Relaxed structures from a DFT study of the reaction N-H* + GeH4 → N-GeH3* + H2 (first ligand exchange) on β-Si3N4(0001) with 6.0 NH2 and 6.0 NH per nm²

They can include metastable forms, forms that only their symmetry keeps from distorting, and reference structures, such as a clean host or a free molecule. Many lattices were held, and may come from another functional. Learned potentials proposed many of the starting structures, and made any amorphous part.

A slab (1 Ge, 47 H, 69 N and 45 Si atoms), relaxed in r2SCAN+rVV10 with the first 60 atoms held:
162
Lattice="13.1581 0 0 -6.5791 11.3953 0 0 0 25" pbc="T T F"
H 10.907 0.976 6
H 6.859 1.361 6
H 1.971 1.461 6
H 4.328 4.775 6
H 0.28 5.159 6
H 8.55 5.26 6
H -2.251 8.573 6
H 6.859 8.958 6
H 1.971 9.058 6
H 4.546 1.866 6.36
H -0.657 2.727 6.36
H 9.269 3.005 6.359
H -2.033 5.664 6.36
H 5.922 6.525 6.36
H 2.689 6.803 6.359
H 4.546 9.463 6.36
H -0.657 10.323 6.36
H -3.89 10.602 6.359
N 8.772 0 7.197
Si 10.487 0.212 7.197
Si 7.731 1.379 7.197
Si 1.52 2.207 7.197
N -0.203 2.392 7.197
N 4.609 2.426 7.197
N 8.752 2.779 7.197
N 2.193 3.798 7.197
Si 3.908 4.011 7.197
Si 1.152 5.177 7.197
Si 8.099 6.006 7.197
N -1.97 6.225 7.197
N 6.376 6.191 7.197
N 2.173 6.577 7.197
N -4.386 7.597 7.197
Si -2.672 7.809 7.197
Si 7.731 8.975 7.197
Si 1.52 9.804 7.197
N -0.203 9.989 7.197
N 4.609 10.023 7.197
N -4.406 10.375 7.197
N 4.386 0 8.649
N 10.985 1.02 8.649
N 1.97 1.372 8.649
N 6.783 1.406 8.649
Si 5.059 1.591 8.649
Si -1.152 2.42 8.649
Si 9.251 3.586 8.649
N -2.193 3.799 8.649
N 4.406 4.818 8.649
N 0.203 5.205 8.649
N 8.549 5.171 8.649
Si -1.52 5.389 8.649
Si 5.427 6.218 8.649
Si 2.672 7.384 8.649
N 4.386 7.597 8.649
N -2.173 8.617 8.649
N 1.97 8.969 8.649
N 6.782 9.003 8.649
Si 5.059 9.188 8.649
Si -1.152 10.017 8.649
Si -3.908 11.183 8.649
Si 10.493 0.2 10.102
Si 7.738 1.39 10.102
Si 1.505 2.207 10.101
N -0.22 2.391 10.094
N 4.617 2.413 10.093
N 8.761 2.791 10.093
N 2.193 3.798 10.132
Si 3.914 3.998 10.101
Si 1.159 5.189 10.101
Si 8.086 6.007 10.101
N -1.961 6.212 10.094
N 6.361 6.19 10.093
N 2.182 6.589 10.092
N -4.386 7.597 10.133
Si -2.664 7.798 10.102
Si 7.738 8.988 10.102
Si 1.505 9.804 10.101
N -0.219 9.989 10.094
N 4.617 10.009 10.094
N -4.399 10.389 10.093
N 2.193 11.394 10.134
N 4.385 0.001 11.644
N 10.99 1.001 11.557
N 1.95 1.375 11.555
N 6.795 1.422 11.555
Si 5.075 1.587 11.554
Si -1.164 2.408 11.556
Si 9.247 3.601 11.554
N -2.192 3.798 11.646
N 4.413 4.8 11.555
N 0.216 5.222 11.556
N 8.532 5.174 11.554
Si -1.505 5.386 11.555
Si 5.419 6.205 11.554
Si 2.671 7.398 11.552
N 4.388 7.596 11.646
N -2.166 8.6 11.556
N 1.949 8.968 11.556
N 6.794 9.018 11.556
Si 5.075 9.184 11.556
Si -1.164 10.007 11.555
Si -3.913 11.198 11.555
N -0.157 2.424 12.936
N 4.559 2.448 12.935
N 8.758 2.724 12.935
N 6.424 6.22 12.936
N -2.019 6.25 12.936
N 2.195 6.509 12.934
N -0.16 10.03 12.936
N 4.553 10.047 12.936
N -4.403 10.321 12.936
Si 10.474 0.228 13.021
Si 7.722 1.367 13.02
Si 1.536 2.207 13.018
Si 3.898 4.021 13.015
Si 1.146 5.157 13.016
Si 8.118 6.007 13.018
Si -2.681 7.825 13.019
Si 7.725 8.96 13.018
Si 1.534 9.809 13.015
N 8.768 0.001 13.188
N 2.194 3.796 13.181
N -4.386 7.597 13.182
H 4.135 1.814 13.615
H 9.517 2.674 13.616
H -0.496 3.104 13.618
H -2.441 5.617 13.617
H 2.979 6.416 13.585
H 6.087 6.904 13.615
H 4.146 9.413 13.624
H -3.641 10.269 13.616
H -0.494 10.721 13.611
H 1.855 7.939 14.327
N 10.918 1.134 14.422
N 6.716 1.305 14.42
N 2.098 1.373 14.422
N 4.339 4.931 14.417
N 0.145 5.1 14.421
N 8.68 5.173 14.422
N -2.24 8.731 14.421
N 2.046 8.936 14.414
N 6.719 8.892 14.423
H 1.794 0.416 14.545
H 11.899 1.346 14.546
H 6.04 2.048 14.54
H 8.376 4.217 14.55
H 5.32 5.144 14.542
H -0.53 5.844 14.542
H -1.264 8.965 14.543
H 6.055 9.645 14.552
H 10.493 0.809 15.28
H 7.194 1.089 15.285
H 2.026 1.9 15.282
H 3.915 4.611 15.278
H 0.639 4.905 15.282
H 8.613 5.702 15.282
H -2.656 8.41 15.286
H 7.215 8.687 15.28
Ge 1.769 9.554 16.113
H 0.358 10.133 16.317
H 2.779 10.66 16.437
H 1.974 8.378 17.068

A slab (1 Ge, 47 H, 69 N and 45 Si atoms), relaxed in r2SCAN+rVV10 with the first 60 atoms held:
162
Lattice="13.1581 0 0 -6.5791 11.3953 0 0 0 25" pbc="T T F"
H 10.907 0.976 6
H 6.859 1.361 6
H 1.971 1.461 6
H 4.328 4.775 6
H 0.28 5.159 6
H 8.55 5.26 6
H -2.251 8.573 6
H 6.859 8.958 6
H 1.971 9.058 6
H 4.546 1.866 6.36
H -0.657 2.727 6.36
H 9.269 3.005 6.359
H -2.033 5.664 6.36
H 5.922 6.525 6.36
H 2.689 6.803 6.359
H 4.546 9.463 6.36
H -0.657 10.323 6.36
H -3.89 10.602 6.359
N 8.772 0 7.197
Si 10.487 0.212 7.197
Si 7.731 1.379 7.197
Si 1.52 2.207 7.197
N -0.203 2.392 7.197
N 4.609 2.426 7.197
N 8.752 2.779 7.197
N 2.193 3.798 7.197
Si 3.908 4.011 7.197
Si 1.152 5.177 7.197
Si 8.099 6.006 7.197
N -1.97 6.225 7.197
N 6.376 6.191 7.197
N 2.173 6.577 7.197
N -4.386 7.597 7.197
Si -2.672 7.809 7.197
Si 7.731 8.975 7.197
Si 1.52 9.804 7.197
N -0.203 9.989 7.197
N 4.609 10.023 7.197
N -4.406 10.375 7.197
N 4.386 0 8.649
N 10.985 1.02 8.649
N 1.97 1.372 8.649
N 6.783 1.406 8.649
Si 5.059 1.591 8.649
Si -1.152 2.42 8.649
Si 9.251 3.586 8.649
N -2.193 3.799 8.649
N 4.406 4.818 8.649
N 0.203 5.205 8.649
N 8.549 5.171 8.649
Si -1.52 5.389 8.649
Si 5.427 6.218 8.649
Si 2.672 7.384 8.649
N 4.386 7.597 8.649
N -2.173 8.617 8.649
N 1.97 8.969 8.649
N 6.782 9.003 8.649
Si 5.059 9.188 8.649
Si -1.152 10.017 8.649
Si -3.908 11.183 8.649
Si 10.493 0.2 10.102
Si 7.738 1.39 10.102
Si 1.505 2.208 10.102
N -0.22 2.392 10.094
N 4.617 2.413 10.093
N 8.76 2.792 10.093
N 2.193 3.798 10.132
Si 3.914 3.998 10.1
Si 1.159 5.189 10.101
Si 8.086 6.007 10.101
N -1.962 6.212 10.094
N 6.361 6.19 10.093
N 2.182 6.59 10.093
N -4.386 7.598 10.131
Si -2.664 7.797 10.102
Si 7.738 8.988 10.102
Si 1.505 9.804 10.101
N -0.219 9.989 10.094
N 4.617 10.01 10.094
N -4.399 10.389 10.094
N 2.193 11.394 10.132
N 4.384 0.001 11.643
N 10.989 1.001 11.557
N 1.95 1.376 11.555
N 6.795 1.422 11.555
Si 5.075 1.587 11.554
Si -1.164 2.408 11.556
Si 9.247 3.601 11.555
N -2.192 3.798 11.646
N 4.413 4.8 11.554
N 0.216 5.222 11.557
N 8.532 5.174 11.554
Si -1.505 5.386 11.555
Si 5.419 6.205 11.554
Si 2.672 7.399 11.551
N 4.389 7.597 11.645
N -2.167 8.6 11.556
N 1.948 8.968 11.556
N 6.795 9.019 11.556
Si 5.075 9.185 11.555
Si -1.165 10.008 11.555
Si -3.913 11.199 11.555
N -0.157 2.425 12.936
N 4.559 2.449 12.935
N 8.757 2.724 12.935
N -2.021 6.249 12.936
N 6.424 6.221 12.936
N 2.198 6.508 12.934
N -0.16 10.031 12.935
N 4.552 10.047 12.936
N -4.402 10.321 12.936
Si 10.474 0.229 13.022
Si 7.721 1.368 13.021
Si 1.536 2.208 13.019
Si 3.899 4.02 13.015
Si 1.147 5.158 13.017
Si 8.118 6.008 13.017
Si -2.68 7.824 13.019
Si 7.725 8.96 13.018
Si 1.533 9.809 13.016
N 8.767 0.001 13.191
N 2.194 3.796 13.181
N -4.385 7.597 13.182
H 4.14 1.815 13.616
H 9.516 2.675 13.618
H -0.496 3.103 13.62
H -2.445 5.616 13.616
H 2.983 6.412 13.583
H 6.087 6.906 13.614
H 4.144 9.412 13.622
H -3.642 10.273 13.617
H -0.497 10.719 13.611
H 1.86 7.934 14.318
N 10.92 1.132 14.423
N 6.715 1.308 14.42
N 2.098 1.374 14.423
N 4.34 4.93 14.417
N 0.146 5.108 14.423
N 8.68 5.174 14.422
N -2.237 8.728 14.422
N 2.044 8.932 14.411
N 6.719 8.894 14.422
H 11.901 1.343 14.547
H 6.045 2.054 14.548
H 5.321 5.144 14.54
H -0.535 5.848 14.531
H -1.259 8.954 14.544
H 1.791 0.419 14.55
H 8.374 4.219 14.552
H 6.056 9.646 14.551
H 10.498 0.803 15.282
H 7.189 1.075 15.283
H 2.029 1.904 15.282
H 3.918 4.607 15.278
H 0.644 4.934 15.287
H 8.616 5.705 15.28
H -2.655 8.403 15.284
H 7.211 8.683 15.28
Ge 1.798 9.543 16.117
H 0.435 10.231 16.312
H 2.894 10.555 16.474
H 1.89 8.338 17.054

A slab (1 Ge, 47 H, 69 N and 45 Si atoms), relaxed in r2SCAN+rVV10 with the first 60 atoms held:
162
Lattice="13.1581 0 0 -6.5791 11.3953 0 0 0 25" pbc="T T F"
H 10.907 0.976 6
H 6.859 1.361 6
H 1.971 1.461 6
H 4.328 4.775 6
H 0.28 5.159 6
H 8.55 5.26 6
H -2.251 8.573 6
H 6.859 8.958 6
H 1.971 9.058 6
H 4.546 1.866 6.36
H -0.657 2.727 6.36
H 9.268 3.005 6.359
H -2.033 5.664 6.36
H 5.922 6.525 6.36
H 2.69 6.803 6.359
H 4.546 9.463 6.36
H -0.657 10.323 6.36
H -3.89 10.602 6.359
N 8.772 0 7.197
Si 10.487 0.212 7.197
Si 7.731 1.378 7.197
Si 1.52 2.207 7.197
N -0.203 2.392 7.197
N 4.609 2.426 7.197
N 8.752 2.779 7.197
N 2.193 3.798 7.197
Si 3.908 4.011 7.197
Si 1.152 5.177 7.197
Si 8.099 6.006 7.197
N -1.97 6.225 7.197
N 6.376 6.19 7.197
N 2.173 6.577 7.197
N -4.386 7.597 7.197
Si -2.672 7.809 7.197
Si 7.731 8.975 7.197
Si 1.52 9.804 7.197
N -0.203 9.989 7.197
N 4.609 10.023 7.197
N -4.406 10.375 7.197
N 4.386 0 8.649
N 10.985 1.02 8.649
N 1.97 1.372 8.649
N 6.782 1.406 8.649
Si 5.059 1.591 8.649
Si -1.152 2.42 8.649
Si 9.251 3.586 8.649
N -2.193 3.798 8.649
N 4.406 4.818 8.649
N 0.203 5.205 8.649
N 8.549 5.171 8.649
Si -1.52 5.39 8.649
Si 5.427 6.218 8.649
Si 2.672 7.384 8.649
N 4.386 7.597 8.649
N -2.173 8.617 8.649
N 1.97 8.969 8.649
N 6.782 9.003 8.649
Si 5.059 9.188 8.649
Si -1.152 10.017 8.649
Si -3.908 11.183 8.649
Si 10.493 0.2 10.102
Si 7.738 1.39 10.102
Si 1.505 2.207 10.102
N -0.219 2.391 10.094
N 4.618 2.413 10.094
N 8.76 2.791 10.093
N 2.193 3.798 10.131
Si 3.914 3.998 10.101
Si 1.159 5.189 10.101
Si 8.086 6.007 10.102
N -1.962 6.212 10.094
N 6.361 6.19 10.094
N 2.182 6.59 10.093
N -4.386 7.597 10.133
Si -2.665 7.798 10.102
Si 7.738 8.988 10.102
Si 1.505 9.804 10.102
N -0.219 9.989 10.094
N 4.617 10.01 10.095
N -4.399 10.389 10.094
N 2.193 11.394 10.135
N 4.385 0.001 11.645
N 10.99 1.002 11.556
N 1.951 1.375 11.555
N 6.796 1.42 11.556
Si 5.076 1.586 11.555
Si -1.164 2.408 11.555
Si 9.246 3.601 11.555
N -2.193 3.798 11.646
N 4.412 4.801 11.554
N 0.215 5.221 11.555
N 8.532 5.174 11.555
Si -1.505 5.386 11.556
Si 5.418 6.206 11.555
Si 2.67 7.399 11.553
N 4.388 7.597 11.648
N -2.167 8.6 11.556
N 1.948 8.97 11.557
N 6.795 9.018 11.556
Si 5.075 9.185 11.556
Si -1.164 10.007 11.555
Si -3.912 11.198 11.555
N -0.155 2.425 12.934
N 4.56 2.451 12.935
N 8.756 2.723 12.935
N 6.423 6.219 12.936
N -2.018 6.25 12.937
N 2.191 6.51 12.935
N -0.159 10.028 12.936
N 4.556 10.05 12.937
N -4.403 10.321 12.937
Si 10.475 0.231 13.022
Si 7.721 1.366 13.022
Si 1.538 2.208 13.018
Si 3.898 4.022 13.015
Si 1.145 5.157 13.016
Si 8.118 6.007 13.018
Si -2.681 7.824 13.019
Si 7.724 8.96 13.018
Si 1.533 9.808 13.019
N 8.77 0 13.197
N 2.194 3.797 13.18
N -4.386 7.597 13.182
H 4.142 1.817 13.617
H 9.514 2.676 13.617
H -0.493 3.107 13.615
H -2.439 5.617 13.618
H 2.972 6.422 13.589
H 6.086 6.903 13.616
H 4.15 9.412 13.621
H -3.643 10.272 13.617
H -0.497 10.714 13.613
N 10.923 1.144 14.416
N 6.713 1.306 14.42
N 2.098 1.375 14.423
N 4.337 4.93 14.419
N 0.145 5.097 14.422
N 8.68 5.174 14.423
H 1.836 7.94 14.357
N -2.239 8.728 14.423
N 2.043 8.935 14.414
N 6.719 8.892 14.424
H 11.904 1.358 14.534
H 5.318 5.14 14.549
H -0.526 5.843 14.548
H 1.791 0.42 14.551
H 6.046 2.053 14.552
H 8.372 4.22 14.556
H -1.26 8.947 14.551
H 6.06 9.647 14.56
H 10.505 0.822 15.279
H 7.18 1.056 15.282
H 2.033 1.906 15.281
H 3.909 4.609 15.277
H 0.639 4.893 15.281
H 8.617 5.707 15.28
H -2.665 8.408 15.283
H 7.215 8.677 15.28
Ge 2.034 9.591 16.118
H 3.297 10.422 16.373
H 0.812 10.474 16.411
H 2.025 8.391 17.065

A slab (1 Ge, 47 H, 69 N and 45 Si atoms), relaxed in r2SCAN+rVV10 with the first 60 atoms held:
162
Lattice="13.1581 0 0 -6.5791 11.3953 0 0 0 25" pbc="T T F"
H 10.907 0.976 6
H 6.859 1.361 6
H 1.971 1.461 6
H 4.328 4.775 6
H 0.28 5.159 6
H 8.55 5.26 6
H -2.251 8.573 6
H 6.859 8.958 6
H 1.971 9.058 6
H 4.546 1.866 6.36
H -0.657 2.727 6.36
H 9.269 3.005 6.359
H -2.033 5.664 6.36
H 5.922 6.525 6.36
H 2.689 6.803 6.359
H 4.546 9.463 6.36
H -0.657 10.323 6.36
H -3.89 10.602 6.359
N 8.772 0 7.197
Si 10.487 0.212 7.197
Si 7.731 1.379 7.197
Si 1.52 2.207 7.197
N -0.203 2.392 7.197
N 4.609 2.426 7.197
N 8.752 2.779 7.197
N 2.193 3.798 7.197
Si 3.908 4.011 7.197
Si 1.152 5.177 7.197
Si 8.099 6.006 7.197
N -1.97 6.225 7.197
N 6.376 6.191 7.197
N 2.173 6.577 7.197
N -4.386 7.597 7.197
Si -2.672 7.809 7.197
Si 7.731 8.975 7.197
Si 1.52 9.804 7.197
N -0.203 9.989 7.197
N 4.609 10.023 7.197
N -4.406 10.375 7.197
N 4.386 0 8.649
N 10.985 1.02 8.649
N 1.97 1.372 8.649
N 6.783 1.406 8.649
Si 5.059 1.591 8.649
Si -1.152 2.42 8.649
Si 9.251 3.586 8.649
N -2.193 3.799 8.649
N 4.406 4.818 8.649
N 0.203 5.205 8.649
N 8.549 5.171 8.649
Si -1.52 5.389 8.649
Si 5.427 6.218 8.649
Si 2.672 7.384 8.649
N 4.386 7.597 8.649
N -2.173 8.617 8.649
N 1.97 8.969 8.649
N 6.782 9.003 8.649
Si 5.059 9.188 8.649
Si -1.152 10.017 8.649
Si -3.908 11.183 8.649
Si 10.493 0.2 10.102
Si 7.738 1.39 10.102
Si 1.505 2.207 10.101
N -0.22 2.391 10.094
N 4.617 2.413 10.093
N 8.761 2.791 10.093
N 2.193 3.798 10.131
Si 3.914 3.998 10.1
Si 1.159 5.188 10.101
Si 8.086 6.007 10.101
N -1.961 6.212 10.094
N 6.361 6.19 10.093
N 2.182 6.589 10.092
N -4.386 7.597 10.131
Si -2.664 7.798 10.102
Si 7.738 8.987 10.101
Si 1.505 9.804 10.101
N -0.219 9.989 10.094
N 4.617 10.009 10.094
N -4.399 10.389 10.093
N 2.193 11.394 10.134
N 4.385 0.001 11.644
N 10.99 1.001 11.557
N 1.951 1.375 11.555
N 6.795 1.421 11.555
Si 5.076 1.587 11.554
Si -1.164 2.407 11.556
Si 9.247 3.601 11.554
N -2.192 3.798 11.646
N 4.413 4.8 11.554
N 0.216 5.222 11.555
N 8.532 5.174 11.554
Si -1.505 5.386 11.555
Si 5.418 6.205 11.554
Si 2.671 7.398 11.551
N 4.388 7.596 11.646
N -2.166 8.6 11.556
N 1.948 8.968 11.556
N 6.794 9.018 11.556
Si 5.075 9.184 11.556
Si -1.164 10.008 11.555
Si -3.912 11.198 11.555
N -0.157 2.423 12.935
N 4.56 2.45 12.935
N 8.757 2.724 12.935
N -2.019 6.25 12.936
N 6.424 6.22 12.935
N 2.194 6.509 12.934
N -0.16 10.031 12.936
N 4.553 10.047 12.936
N -4.402 10.321 12.936
Si 10.474 0.229 13.022
Si 7.722 1.367 13.02
Si 1.537 2.207 13.017
Si 3.898 4.021 13.015
Si 1.146 5.157 13.016
Si 8.118 6.007 13.018
Si -2.681 7.824 13.019
Si 7.725 8.96 13.018
Si 1.533 9.809 13.016
N 8.768 0.001 13.19
N 2.194 3.796 13.18
N -4.385 7.597 13.181
H 4.138 1.816 13.616
H 9.516 2.675 13.617
H -0.496 3.103 13.618
H -2.441 5.616 13.617
H 2.979 6.414 13.585
H 6.087 6.903 13.615
H 4.146 9.412 13.624
H -3.641 10.269 13.616
H -0.494 10.722 13.61
H 1.854 7.937 14.326
N 10.919 1.134 14.421
N 6.716 1.306 14.42
N 2.099 1.374 14.422
N 4.337 4.931 14.417
N 0.145 5.099 14.421
N 8.68 5.174 14.423
N -2.239 8.73 14.421
N 2.045 8.934 14.413
N 6.719 8.892 14.423
H 1.794 0.417 14.547
H 11.9 1.345 14.546
H 6.044 2.051 14.546
H 5.317 5.143 14.547
H -0.529 5.844 14.542
H -1.262 8.963 14.541
H 8.374 4.219 14.555
H 6.057 9.646 14.553
H 10.493 0.81 15.28
H 7.191 1.078 15.283
H 2.03 1.902 15.281
H 3.908 4.613 15.276
H 0.64 4.904 15.281
H 8.62 5.706 15.281
H -2.653 8.408 15.286
H 7.216 8.687 15.28
Ge 1.798 9.554 16.116
H 0.416 10.198 16.322
H 2.862 10.604 16.452
H 1.941 8.361 17.061
